Relaxed structures from a DFT study of an extra Ar atom in amorphous WN

They can include metastable forms, forms that only their symmetry keeps from distorting, and reference structures, such as a clean host or a free molecule. Many lattices were held, and may come from another functional. Learned potentials proposed many of the starting structures, and made any amorphous part.

A cell of the glass with one added Ar atom (1 Ar, 56 N and 56 W atoms), relaxed in r2SCAN:
113
Lattice="10.855 -0.295 0.011 -0.2928 10.752 -0.0325 0.0084 -0.0346 11.2535" pbc="T T T"
W 1.881 2.985 0.052
N 7.016 9.128 0.273
N 1.316 10.382 0.277
N 6.088 2.036 0.616
W 4.632 3.489 0.743
W 5.653 7.686 0.876
W 10.535 9.269 1.027
N 0.334 2.084 1.124
W 6.811 5.461 1.106
N 0.764 7.4 1.055
N 3.367 1.97 1.159
W 6.285 0.148 1.273
W 1.124 5.298 1.307
N 8.508 3.103 1.397
N 8.955 8.003 1.419
N 3.855 7.243 1.665
W 9.326 1.232 1.83
N 8.503 5.661 2.041
W 7.953 9.537 2.208
W 10.072 6.706 2.335
N 5.634 4.209 2.434
N 5.937 8.88 2.417
W 3.836 5.393 2.519
W 2.107 7.818 2.453
W 9.501 4.074 2.833
W 3.736 0.877 2.947
W 0.95 2.825 2.915
N 2.174 4.412 2.904
N 0.297 9.073 2.853
N 3.224 9.578 2.911
W 7.134 2.756 3.017
N 5.968 1.087 3.093
N 1.701 0.987 3.164
W 10.727 -0.132 3.654
W 5.202 9.987 3.758
W 1.081 5.781 4.024
Ar 6.907 7.132 4.135
N 8.812 9.341 4.131
N 8.046 4.347 4.181
W 7.911 0.528 4.252
N 3.839 2.403 4.322
N -0.052 3.959 4.312
N 4.601 5.698 4.403
N 1.731 7.718 4.516
W 5.171 3.807 4.661
W 10.487 7.854 4.66
W 2.815 9.365 4.8
W 2.207 1.093 5.186
W 8.729 5.876 5.409
W 3.297 6.604 5.442
N 6.242 10.339 5.447
W 10.394 2.14 5.629
N 2.051 5.075 5.639
N 0.419 0.615 5.72
W 7.698 2.975 5.666
N -0.169 6.436 5.78
W 9.543 9.808 5.962
N 8.67 1.138 6.098
W 2.871 3.282 6.062
N 6.249 4.418 6.237
N 3.069 10.616 6.395
N 6.112 1.964 6.516
W 4.808 9.5 6.454
N 9.093 4.328 6.604
W 0.404 4.58 6.722
N 7.667 6.801 6.738
N 0.088 9.091 6.964
N 3.952 5.707 7.144
N 2.301 7.755 7.152
W 5.884 6.102 7.306
W 7.161 0.381 7.4
W 4.447 1.484 7.467
N -0.026 2.651 7.599
N 8.464 9.787 7.593
N 5.238 8.082 7.74
N 2.038 3.894 7.868
W 0.5 7.309 7.873
W 6.573 3.369 8.047
W 1.947 9.707 7.971
W 8.513 5.535 8.34
W 7.233 8.374 8.309
W 3.905 4.193 8.548
N 10.657 5.128 8.546
W 1.783 1.966 8.594
W 3.566 7.015 8.656
N 8.992 7.432 8.709
N 0.713 0.256 8.814
W 10.054 9.205 8.893
N 3.355 0.477 8.951
N 8.305 3.6 9.011
N 4.994 2.589 9.059
W 4.544 9.46 9.244
N 6.671 10.264 9.2
W 10.226 3.133 9.369
W 1.574 5.101 9.581
N 2.717 8.736 9.625
W 6.142 5.935 9.811
N 9.353 1.494 9.926
W 5.975 1.13 9.962
N 4.904 7.556 10.239
W 1.318 7.625 10.342
N 3.402 4.155 10.531
N 8.118 5.781 10.531
N 10.316 8.161 10.577
W 0.194 0.984 10.742
W 8.36 7.678 10.73
W 8.406 -0.079 10.792
W 7.831 2.726 10.819
W 3.046 0.603 10.932
N 6.228 4.169 10.88
N 0.271 4.319 10.972
N 4.582 10.448 11.082
W 3.635 6.084 11.156

A cell of the glass after its guest was taken out (56 N and 56 W atoms), relaxed in r2SCAN:
112
Lattice="10.855 -0.295 0.011 -0.2928 10.752 -0.0325 0.0084 -0.0346 11.2535" pbc="T T T"
W 3.608 6.174 -0.007
W 1.812 2.976 0.059
N 1.306 10.398 0.216
N 7.004 9.09 0.421
N 6.019 2.01 0.698
W 4.537 3.486 0.775
N 0.694 7.375 1.012
W 10.54 9.255 1.024
N 0.268 2.083 1.139
W 5.737 7.633 1.058
N 3.235 1.976 1.215
W 6.754 5.376 1.235
W 6.317 0.026 1.256
W 1.153 5.291 1.301
N 8.455 2.987 1.443
N 9.045 7.915 1.414
W 9.244 1.123 1.835
N 3.926 7.281 1.789
N 8.499 5.481 2.025
W 10.05 6.47 2.262
W 2.136 7.825 2.325
W 8.014 9.365 2.33
N 5.619 4.232 2.479
W 6.8 2.48 2.616
W 3.829 5.365 2.559
N 0.505 9.213 2.758
W 3.746 1.022 2.95
W 0.849 2.836 2.943
N 2.165 4.343 2.882
N 3.452 9.712 2.853
N 6.446 8.048 2.961
N 5.801 0.778 3.124
W 9.152 3.856 3.109
N 1.665 1.045 3.243
W 5.506 9.521 3.595
W 10.696 -0.189 3.671
W 1.212 5.766 4.007
N 9.022 8.966 4.067
W 7.841 0.731 4.256
N -0.082 4.009 4.346
N 3.782 2.389 4.391
N 7.959 4.833 4.354
N 4.716 5.796 4.388
N 1.919 7.72 4.414
W 10.628 7.738 4.416
W 5.149 3.855 4.628
W 2.944 9.37 4.707
W 2.172 1.036 5.244
N 6.395 10.215 5.337
W 7.589 3.201 5.513
W 8.814 6.103 5.491
W 3.383 6.568 5.451
W 10.324 2.131 5.59
N 0.312 0.595 5.712
N 2.084 5.05 5.656
N -0.027 6.512 5.796
W 9.545 9.618 5.903
N 8.533 1.381 6.07
W 2.86 3.274 6.09
N 6.131 4.469 6.268
N 3.148 10.617 6.325
W 4.894 9.558 6.402
N 6.077 2.027 6.468
N 9.072 4.461 6.611
N 7.568 6.984 6.648
W 0.385 4.594 6.699
N 0.141 9.13 6.965
N 2.352 7.784 7.127
N 3.947 5.737 7.194
W 5.871 6.166 7.331
W 7.149 0.455 7.371
W 4.459 1.5 7.481
N 8.45 9.874 7.503
N 10.776 2.378 7.597
W 0.551 7.329 7.787
N 5.22 8.153 7.75
N 2.017 3.904 7.888
W 1.963 9.733 7.908
W 6.561 3.407 8.014
W 8.504 5.604 8.315
W 7.198 8.472 8.305
N 10.654 5.159 8.533
W 1.773 1.958 8.587
W 3.888 4.223 8.572
W 3.579 7.037 8.713
N 8.928 7.504 8.697
N 0.702 0.278 8.801
W 10.051 9.238 8.834
N 3.35 0.479 8.942
N 8.277 3.636 8.994
N 4.992 2.629 9.06
W 4.516 9.514 9.234
N 6.673 10.342 9.197
W 10.198 3.154 9.348
W 1.566 5.151 9.591
N 2.699 8.764 9.586
N 9.325 1.496 9.91
W 6.123 6 9.893
W 5.986 1.192 9.977
N 4.868 7.612 10.318
W 1.312 7.655 10.342
N 8.101 5.84 10.459
N 10.329 8.199 10.525
N 3.332 4.211 10.559
W 0.165 0.996 10.741
W 8.379 7.713 10.732
W 8.399 -0.091 10.769
W 7.814 2.758 10.805
W 3.05 0.61 10.94
N 6.219 4.197 10.944
N 0.259 4.346 10.965
N 4.599 10.474 11.062

A cell of the glass after its guest was taken out (56 N and 56 W atoms), relaxed in r2SCAN:
112
Lattice="10.855 -0.295 0.011 -0.2928 10.752 -0.0325 0.0084 -0.0346 11.2535" pbc="T T T"
W 1.772 2.936 0.048
N 6.931 9.07 0.311
N 1.133 10.308 0.309
N 6.014 1.979 0.691
W 4.508 3.503 0.738
W 5.662 7.721 0.937
W 6.903 5.487 0.998
N 3.275 1.936 1.113
N 0.524 7.354 1.114
W 10.254 9.169 1.105
N 0.259 2.014 1.15
W 6.416 -0.021 1.272
W 1.108 5.352 1.307
N 8.64 2.89 1.428
N 3.8 7.277 1.66
W 9.217 0.992 1.862
N 8.621 5.538 1.891
N 8.765 8.383 2.246
N 5.762 4.318 2.265
W 2.027 7.829 2.383
W 6.865 2.419 2.518
W 3.794 5.376 2.475
W 9.877 6.829 2.518
W 0.831 2.898 2.838
N 6.268 7.74 2.84
N 3.295 9.726 2.808
W 3.958 1.015 2.863
N 2.111 4.47 2.906
N 0.41 9.19 2.889
W 9.206 3.99 2.984
N 1.935 1.258 3.247
N 6.002 0.741 3.253
W 5.308 9.445 3.369
W 0.235 0.22 3.829
W 7.67 8.221 4.049
W 7.964 0.45 4.141
W 1.082 5.863 4.056
N -0.081 4.067 4.215
N 4.147 2.615 4.339
N 7.831 4.625 4.287
N 4.689 5.961 4.266
W 5.486 4.042 4.364
N 1.833 7.822 4.5
N 9.143 9.556 4.463
W -0.177 8.31 4.746
W 2.888 9.491 4.704
N 6.476 9.661 5.015
W 2.514 1.397 5.211
W 3.367 6.684 5.358
W 7.644 2.969 5.492
W 8.75 5.968 5.464
W 10.305 2.343 5.592
N 2.09 5.089 5.634
N 0.729 0.968 5.778
N -0.097 6.476 5.846
N 7.325 7.238 5.829
W 3.377 3.614 5.951
N 8.605 1.206 6.15
N 6.274 4.398 6.226
W 9.661 10.436 6.151
W 4.958 9.591 6.311
N 3.414 -0.093 6.373
N 6.097 1.949 6.53
N 9.184 4.184 6.503
W 0.535 4.608 6.807
N 0.014 9.164 6.843
N 4.122 5.692 7.053
W 6.082 6.21 7.063
N 2.289 7.78 7.125
W 7.108 0.412 7.465
W 4.433 1.389 7.528
N 8.402 9.732 7.51
N -0.017 2.716 7.648
N 5.18 8.181 7.647
W 0.454 7.356 7.788
N 2.159 3.886 7.88
W 1.902 9.687 7.925
W 6.549 3.347 7.999
W 7.158 8.447 8.281
W 8.521 5.4 8.367
N 10.629 5.158 8.528
N 8.869 7.4 8.507
W 1.737 1.947 8.623
W 4.01 4.21 8.58
W 3.552 6.99 8.596
N 0.623 0.243 8.759
W 9.986 9.145 8.854
N 3.263 0.424 9.004
N 4.995 2.552 9.116
N 8.244 3.548 9.088
W 4.43 9.494 9.181
N 6.614 10.233 9.226
W 10.194 3.124 9.403
W 1.564 5.124 9.537
N 2.626 8.711 9.591
W 6.055 5.945 9.763
W 5.975 1.086 9.99
N 9.31 1.498 9.985
N 4.777 7.548 10.177
N 8.051 5.799 10.426
W 1.204 7.666 10.391
N 3.269 4.15 10.512
W 8.171 7.752 10.625
N 10.149 8.093 10.605
W 0.172 0.93 10.732
W 8.424 -0.121 10.773
W 7.762 2.738 10.904
N 6.19 4.159 10.888
W 2.971 0.462 11.01
N 0.281 4.364 10.977
N 4.562 10.476 11.075
W 3.552 6.116 11.167

A cell of the glass with one added Ar atom (1 Ar, 56 N and 56 W atoms), relaxed in r2SCAN:
113
Lattice="10.855 -0.295 0.011 -0.2928 10.752 -0.0325 0.0084 -0.0346 11.2535" pbc="T T T"
W 1.805 2.957 0.089
N 1.319 10.353 0.332
N 6.903 9.228 0.409
W 4.684 3.616 0.598
N 6.144 2.146 0.742
W 10.423 9.199 0.903
N 0.764 7.417 1.03
W 5.569 7.796 0.97
N 0.278 2.032 1.142
N 3.344 2.098 1.25
W 1.134 5.318 1.289
W 6.243 0.211 1.396
N 8.584 3.008 1.368
W 6.505 5.47 1.412
N 3.668 7.421 1.515
N 8.89 8.056 1.592
N 8.419 5.624 1.731
W 9.21 1.099 1.848
W 10.012 6.622 2.258
W 7.854 9.521 2.38
N 5.314 4.119 2.505
W 2.012 7.903 2.509
W 3.718 5.578 2.566
N 5.803 8.857 2.584
W 9.512 4.078 2.696
W 6.983 2.703 2.806
N 2.199 4.372 2.809
N 0.242 9.097 2.807
W 0.943 2.818 2.898
W 3.595 0.834 2.961
N 5.703 1.17 3.073
N 3.156 9.583 3.083
N 1.596 0.958 3.215
W 10.685 -0.211 3.733
W 5.18 10.071 3.857
N 8.009 4.157 4.01
W 1.085 5.736 3.982
Ar 6.93 6.943 4.013
N -0.092 3.931 4.207
N 8.766 9.207 4.239
W 8.04 0.57 4.409
N 3.744 2.33 4.409
N 4.562 5.735 4.426
N 1.674 7.72 4.513
W 5.052 3.827 4.629
W 10.423 7.771 4.566
W 2.821 9.352 5.016
W 2.147 1.039 5.25
W 8.775 5.707 5.244
W 3.234 6.596 5.474
W 10.321 2.187 5.632
W 7.634 2.876 5.578
N 2.084 4.98 5.574
N 6.302 10.317 5.561
N 0.285 0.674 5.7
N -0.146 6.374 5.696
W 2.913 3.252 6.095
W 9.58 9.684 6.09
N 6.169 4.359 6.154
N 8.697 1.154 6.312
N 9.219 4.08 6.381
N 3.521 0.009 6.487
N 6.083 1.94 6.544
W 4.856 9.476 6.521
N 7.663 6.566 6.568
W 0.488 4.574 6.72
N 2.562 7.97 7.006
N 0.289 9.229 7.008
N 3.944 5.752 7.167
W 5.887 6.039 7.3
W 7.195 0.458 7.515
W 4.509 1.531 7.635
N 0 2.664 7.619
N 8.308 9.616 7.59
W 0.663 7.363 7.774
N 5.507 8.16 7.84
N 2.07 3.883 7.899
W 2.037 9.831 7.936
W 6.588 3.413 8.004
N 9.562 7.306 7.969
W 8.696 5.403 8.073
W 7.64 7.793 8.257
N 10.71 5.064 8.492
W 1.77 1.947 8.599
W 3.922 4.234 8.585
W 3.681 7.107 8.664
N 0.709 0.207 8.892
W 10.032 9.116 8.916
N 8.348 3.614 9.017
N 3.375 0.52 9.059
N 5.069 2.75 9.202
W 4.652 9.555 9.274
N 6.635 10.422 9.296
W 10.249 3.09 9.401
W 1.591 5.191 9.553
N 2.787 8.791 9.6
N 8.207 6.263 9.762
N 9.331 1.419 9.888
W 6.179 6.002 9.864
W 5.962 1.259 10.084
N 4.929 7.607 10.276
W 1.36 7.659 10.284
N 3.235 4.186 10.529
N 10.254 7.921 10.503
W 8.441 -0.186 10.763
W 0.16 0.93 10.758
W 7.886 2.731 10.793
N 0.294 4.364 10.942
W 3.029 0.625 11.033
N 6.511 4.336 10.992
W 8.276 7.755 10.98
N 4.593 10.542 11.148
W 3.708 6.093 11.168
